Calculated properties

* Fm-3m tantalum carbide (100)/I-4 boron phosphate (100): r²SCAN+rVV10 (remark: this method failed a lab check: work of separation) work of separation 0.32 J/m²
* P63/mmc hafnium(0001)/R-3 zinc hexafluorostannate (01-12): r²SCAN+rVV10 (remark: this method failed a lab check: work of separation) work of separation 3.94 J/m²
* Pnma palladium monosilicide (111)/Fm-3m zirconia(111): r²SCAN+rVV10 (remark: this method failed a lab check: work of separation) work of separation 1.27 J/m²
* I4/mmm tungsten disilicide (001)/P21/c Ba2Bi2O5(011): r²SCAN+rVV10 (remark: this method failed a lab check: work of separation) work of separation 1.84 J/m²
* C2/m arsenic telluride (001)/Pnnm calcium bromide (100): r²SCAN+rVV10 work of separation 0.14 J/m², shortest distance across 3.50 Å, interface dipole -0.32 eV
* B-ended ditantalum boride (001) (CuAl2 type)–ruthenium aluminide (110) interface: r²SCAN+rVV10 (remark: this method failed its lab check) work of separation 4.76 J/m², work of adhesion (at most twice the metal's surface energy) 4.76 J/m², contact angle 40 degrees
* P63/mmc ZrNi3(10-10)/Pmmn Cu3Al(001): r²SCAN+rVV10 work of separation 4.15 J/m², shortest distance across 2.50 Å, contact potential -0.70 eV
* Pnma Ni2Ge(101) on I-42d CuPN2(100): r²SCAN+rVV10 (remark: this method failed a lab check: work of separation) work of separation 2.55 J/m²
* P21/m titanium trisulfide (001)/R-3m ScAlCO(01-12): r²SCAN+rVV10 work of separation 0.53 J/m², shortest distance across 2.49 Å, interface dipole 1.53 eV
* F-43m cadmium selenide (100)/Pnnm ruthenium diarsenide (101): r²SCAN+rVV10 work of separation 1.24 J/m², shortest distance across 2.39 Å, interface dipole 1.08 eV
* zirconium silicate (101) (zircon type)–iridium(001) interface: r²SCAN+rVV10 (remark: this method failed a lab check: a work of adhesion's change between two substrates) work of separation 1.83 J/m², work of adhesion (at most twice the metal's surface energy) 1.83 J/m², contact angle 119 degrees
* P63/mmc InGaO3(11-20) on Ia-3 Mg3P2(100): r²SCAN+rVV10 work of separation 1.95 J/m², shortest distance across 1.91 Å, interface dipole -1.10 eV